Computed values

Q: What does HSE06 ΔSCF on r²SCAN+rVV10 geometries give for a C atom (bonded to N and 3 C; one of 2 alike) of intact adsorbed Mo(NtBu)2(NMe2)2 on hydroxylated monoclinic HfO2 (-111) facet with 2.3 terminal OH and 2.3 μ-OH groups per nm² (0.57 nm⁻² coverage) (remark: not checked against measurements)?
A: The core-level C 1s binding-energy shift (relative to C bonded to N and 3 C in gaseous Mo(NtBu)2(NMe2)2) is -0.06 eV.